When In<sub>3</sub>GaP<sub>3</sub>As (Pm) (-1.5% biaxial strain in the (001) plane) is calculated with TM, the volume is 24.1 Å³ per atom.

When Be2ZnSe2Te (I-4m2) is calculated with HSE06, the formation energy is -0.74 eV per atom.

We ran PET-OMat-S (machine-learned potential) on K<sub>2</sub>VI<sub>3</sub>F (Immm) (remark: without LO-TO splitting) and found that its maximum zone-center phonon frequency (no LO-TO splitting) is 350 cm-1.

When CoAgTe<sub>4</sub> (P2/m) (at 1.5 GPa) is calculated with BLYP, the volume is 27.9 Å³ per atom.

When La<sub>2</sub>Ti<sub>2</sub>O<sub>7</sub> (C2/m) is calculated with PBEsol, the elastic Debye temperature θ<sub>D</sub> is 314.4 K.

We ran r2SCAN on NiAgGaAl (F-43m) (on the lattice of NiCuGaAl) and found that its total magnetic moment per atom is 0.00 Bohr magnetons per atom.

When HfNbV<sub>2</sub>C<sub>4</sub> (P2/m) is calculated with PET-OMat-S (machine-learned potential), the formation energy is -0.56 eV per atom.

We ran PET-OMat-S (machine-learned potential) on AuSn<sub>2</sub> (Pnnm) (+4.5% biaxial strain in the (010) plane, other dimensions held) (remark: doubtful: it relaxed to a cell whose proportions differ from the given one's by over 8%; without LO-TO splitting) and found that its maximum zone-center phonon frequency (no LO-TO splitting) is 115 cm-1.

When Sc4Ir3 (R-3m) is calculated with SevenNet-l3i5 (machine-learned potential), the B<sub>0</sub> is 114 GPa.

When SrV<sub>2</sub>O<sub>6</sub> (C2/m) (+1.6% biaxial strain in the (010) plane) is calculated with r2SCAN, the a is 9.445 Å, the unit cell dimension b is 3.620 Å, the c lattice constant is 7.514 Å, the volumetric mass density is 3.912 g/cm3, the mean nearest-neighbour (NN) spacing is 1.800 Å and the longest Sr–neighbour distance in the first coordination sphere is 2.496 Å.

When BaSr (Cmmm) is calculated with r2SCAN, the density of states within about 0.2 eV of the Fermi energy is 1.142 states/eV per atom, the mean Fermi velocity ⟨v<sub>F</sub>⟩ is 3.179 10⁵ m/s, the orientationally averaged unscreened plasma frequency is 2.522 eV and the product of resistivity and electron mean free path, averaged over directions is 30.85 10⁻¹⁶ Ω m².

We ran PET-OMAD-S (machine-learned potential) on AuAg (R-3m) and found that its volume is 16.7 Å³ per atom.

When Cs<sub>2</sub>TlVSe<sub>4</sub> (I-42m) (-0.75% uniaxial strain along [110]) is calculated with LDA, the calculated minimum vertical band gap is 1.595 eV.

We ran r2SCAN on zinc-blende CdS (F-43m) (+3% shear strain between [110] and [001]) and found that its mean nearest-neighbour (NN) spacing is 2.544 Å, its shortest S nearest-neighbour distance is 2.544 Å and its longest S–neighbour distance in the first coordination sphere is 2.552 Å.

We ran LDA on CsICl6 (R-3m) and found that its formation energy is -0.94 eV per atom.

We ran PBEsol on CdInGaSe<sub>2</sub>Te<sub>2</sub> (C2) and found that its volume is 30.2 Å³ per atom.

When Zr<sub>2</sub>Cd (I4/mmm) is calculated with HSE06, the formation energy is -0.13 eV per atom.

When LuYRu<sub>2</sub>Si<sub>2</sub> (P4mm) is calculated with r2SCAN, the ρ × λ parallel to the c axis is 17.84 10⁻¹⁶ Ω m².

When KHgF (P4/nmm) is calculated with PBEsol (remark: doubtful), the hole effective mass (harmonic mean over directions) is 0.318 m_e.

We ran HSE06 on PbMgS<sub>2</sub> (C2/m) and found that its calculated E<sub>gap</sub> is 1.33 eV.

When GdLuCo<sub>2</sub>Si<sub>2</sub> (Imma) is calculated with r2SCAN, the density of states within about 0.4 eV of the Fermi energy is 0.581 states/eV per atom, the DOS spin polarization near E<sub>F</sub> is 9.84 %, the Voigt–Reuss–Hill shear modulus is 72.14 GPa, the aggregate Young's modulus Y (VRH) is 175.0 GPa, the highest zone-center phonon frequency of the computed cell is 380.1 cm-1 and the largest on-site spin moment is 7.249 μB.

When CaAg<sub>4</sub>P<sub>2</sub> (Cmmm) (at 10 GPa) is calculated with HSE06, the lowest optical phonon frequency at Γ (imaginary shown as negative) is 84.05 cm-1.

When NbMoPd (P4/nmm) (-1% biaxial strain in the (001) plane) is calculated with LAK, the density of states within about 0.2 eV of the Fermi energy is 0.587 states/eV per atom.

When Bi<sub>3</sub>SbIn<sub>4</sub>O<sub>12</sub> (Pm) is calculated with r²SCAN+D4 (remark: doubtful: it includes the strain energy of another functional's geometry), the formation energy is -1.58 eV per atom.

When Mn3CoNi2 (Pmmm) is calculated with PBEsol+DMFT (remark: not the ground state), the calculated E<sub>gap</sub> is 0.00 eV.

We ran HSE06 on Fe<sub>3</sub>Co<sub>2</sub>Ni (P2/m) (remark: doubtful: the cell isn't fully relaxed) and found that its volume is 12.0 Å³ per atom.

We ran GFN1-xTB (tight binding) on In<sub>4</sub>GaP<sub>4</sub>As (I-4m2) (at 0.5 GPa) and found that its lowest optical phonon frequency at Γ (imaginary shown as negative) is 27.51 cm-1.

We ran PET-OMat-S (machine-learned potential) on GaAlAsBi (R3m) and found that its formation energy is -0.10 eV per atom.

We ran PBEsol on CuPtF6 (R-3) (+2% uniaxial strain along [0001], other dimensions held) (remark: without LO-TO splitting) and found that its maximum zone-center phonon frequency (no LO-TO splitting) is 552 cm-1.

When Pt3In2Cu (P-3m1) is calculated with OFR2, the volume is 16.5 Å³ per atom.

We ran r2SCAN on AuZn<sub>5</sub> (P-62m) (at 7.5 GPa) and found that its lowest optical phonon frequency at Γ (imaginary shown as negative) is 100.2 cm-1.

When Pd<sub>2</sub>AuCu (P4/mmm) is calculated with PET-OMat-S (machine-learned potential), the formation energy is -0.10 eV per atom.